Calculated properties

crystal & symmetry & system & method & remark & result & expt. \\
\hline
Bi$_4$Sr$_4$K$_2$RbCs & I4mm & - & MN15-L & - & hole effective mass m$_h$* harmonically averaged over directions 0.783 mₑ; median optical transition energy 2.604 eV & - \\
NiCo$_4$WSi$_9$ & R3m & - & MACE-MPA-0 (machine-learned potential) & without LO-TO splitting & highest Γ-point phonon frequency 352 cm-1 & - \\
BaOsF6 & R-3m & - & B3LYP & - & computed band gap E$_g$ 2.30 eV & - \\
Cu$_2$Ni$_4$Fe & C2/m & - & EAM (force field) & - & modulus of rigidity (Hill average) 69.38 GPa; Hill-averaged Young's modulus 179.1 GPa; ν$_H$ 0.291; longitudinal wave velocity of the polycrystalline aggregate 5.173 km s⁻¹; transverse elastic wave velocity in the polycrystal 2.810 km s⁻¹; elastic Debye temperature θ$_D$ 416.2 K & - \\
HfNbCPb & P$\bar{3}$m1 & - & PET-OMAD-S (machine-learned potential) & - & cell volume per atom 16.9 Å3/atom & - \\
Re$_5$Ta$_4$Ti & P4/mmm & - & PET-OMat-S (machine-learned potential) & - & E$_f$ -0.44 eV per atom & - \\
Ag$_4$TeO$_5$ & I4/m & - & r2SCAN & - & cell volume per atom 13.7 Å3/atom & - \\
MoZrHf$_2$Se$_8$ & C2/m & - & PBEsol+DMFT & - & largest persistent d-electron local moment in the paramagnet 1.204 μ_B; max. d-shell μ$_{inst}$ 2.125 μ_B; quasi-particle mass in units of the bare band mass 1.665 & - \\
BiIn$_4$Ag$_2$SbS$_4$ & C222 & - & PBEsol & - & bulk modulus 52 GPa & - \\
C$_7$BrF$_4$N & Pna2$_1$ & - & r²SCAN+D3(BJ)+SOC & - & effective mass of electrons 3.14 mₑ & - \\
BeTe & F$\bar{4}$3m & (111) in-plane biaxial strain of +1.6%, no out-of-plane cell relaxation & HLE17 & - & computed direct gap E$_g$,dir 4.165 eV & unstrained BeTe (zinc blende, F-43m): smallest direct gap = 4.1 eV (300 K, optical reflection) \\
L12 Pt$_3$Y & Pm$\bar{3}$m & - & rev-vdW-DF2 & - & lowest q = 0 optical phonon frequency ν$_{opt}$ (minus sign if imaginary) 119.7 cm-1 & - \\
Zn$_3$Mg$_4$O$_7$ & R$\bar{3}$m & R$\bar{3}$m ordered phase, 29% dissimilar pairs & r2SCAN & - & density ρ 5.077 g/cm³; mean distance to the closest neighbouring atom 2.106 Å; a-axis lattice constant 2.993 Å; c-axis lattice parameter 51.26 Å & - \\
HfBaSb$_2$O$_8$ & C2/m & +1.5% (001) biaxial strain & r2SCAN & doubtful & hole effective mass m$_h$* harmonically averaged over directions 3.749 mₑ & - \\
WSTe & Cm & - & rev-vdW-DF2 & doubtful: it includes the strain energy of another functional's geometry & E$_f$ -0.45 eV per atom & - \\
PdS$_2$ & Pnnm & - & r2SCAN & - & density ρ 5.315 g/cm³; mean distance to the closest neighbouring atom 2.161 Å; a-axis lattice constant 4.821 Å; unit-cell edge length b 5.751 Å; c-axis lattice parameter 3.843 Å; average nearest-neighbor distance at the 6-coordinate Pd site 2.517 Å & PdS2 (phase not stated): density = 4.92 g/cm³ (phase prepared at 63 kbar, 1450 C, pycnometry) \\
In$_5$Zn & Cmmm & - & r2SCAN & - & E$_f$ 0.07 eV per atom & - \\
Zn$_3$Ni$_2$Ta & P4/mmm & - & r2SCAN & - & DOS near E$_F$ (about ±0.2 eV) 0.482 states/eV per atom & - \\
Gd3O & P6322 & - & SevenNet-l3i5 (machine-learned potential) & - & bulk modulus 85 GPa & - \\
Rh2Ni3 & I4/mmm & - & PET-OMat-S (machine-learned potential) & without LO-TO splitting & highest Γ-point phonon frequency 254 cm-1 & - \\
HgBr3 & C2 & - & TASK & - & computed direct gap E$_g$,dir 2.944 eV & - \\
InSc$_5$N$_6$ & P4/mmm & -3% (001) biaxial strain & LDA & - & computed band gap E$_g$ 0.00 eV & - \\
SnSi$_3$O$_6$ & R3 & R3 ordered phase, 54% dissimilar pairs & HSE06 & doubtful: it includes the strain energy of another functional's geometry & energy relative to the R3 ordering with 46% unlike pairs -501.0 meV per atom & - \\
GaF$_3$ & R$\bar{3}$c & - & GW (G0W0 from PBEsol) & - & computed direct gap E$_g$,dir 9.030 eV & band gap = 9.8 eV \\